1. TiV8W3 [P3m1, No. 156]: DFT (r2SCAN) states at the Fermi level per eV per atom of its element (Ti 3d) 0.28, states at the Fermi level per eV per atom of its element (V 3d) 0.56, states at the Fermi level per eV per atom of its element (W 5d) 0.24
2. La2Fe5C4 [Fmmm, No. 69]: DFT (r2SCAN) states at the Fermi level per eV per atom of its element (La 5d) 0.46, states at the Fermi level per eV per atom of its element (La 4f) 0.11, states at the Fermi level per eV per atom of its element (Fe 3d) 0.83, states at the Fermi level per eV per atom of its element (C 2p) 0.13
3. PrScSi [I4/mmm]: DFT (r2SCAN) states at the Fermi level per eV per atom of its element (Pr 5d) 0.51, states at the Fermi level per eV per atom of its element (Sc 3d) 0.78, states at the Fermi level per eV per atom of its element (Si 3p) 0.10
4. TiNbZn2 [P4/mmm]: DFT (r2SCAN) states at the Fermi level per eV per atom of its element (Ti 3d) 1.21, states at the Fermi level per eV per atom of its element (Nb 4d) 0.78, states at the Fermi level per eV per atom of its element (Zn 3d) 0.017
5. Y2PtZn [P21/m, No. 11]: DFT (r2SCAN) states at the Fermi level per eV per atom of its element (Y 4d) 1.00, states at the Fermi level per eV per atom of its element (Pt 5d) 0.10, states at the Fermi level per eV per atom of its element (Zn 3d) 0.009
6. Hf2CoRh [Fm-3m, No. 225]: DFT (r2SCAN) states at the Fermi level per eV per atom of its element (Hf 5d) 0.55, states at the Fermi level per eV per atom of its element (Co 3d) 0.21, states at the Fermi level per eV per atom of its element (Rh 4d) 0.36
7. La5Mg4Zn4 [I4/m, No. 87]: DFT (r2SCAN) states at the Fermi level per eV per atom of its element (La 5d) 1.31, states at the Fermi level per eV per atom of its element (La 4f) 0.12, states at the Fermi level per eV per atom of its element (Zn 3d) 0.010
8. ordered MnCo2Ge0.75Si0.25 [R-3m, No. 166]: DFT (r2SCAN) states at the Fermi level per eV per atom of its element (Mn 3d) 0.34, states at the Fermi level per eV per atom of its element (Co 3d) 0.29, states at the Fermi level per eV per atom of its element (Ge 4s) 0.022, states at the Fermi level per eV per atom of its element (Ge 4p) 0.16, states at the Fermi level per eV per atom of its element (Si 3p) 0.16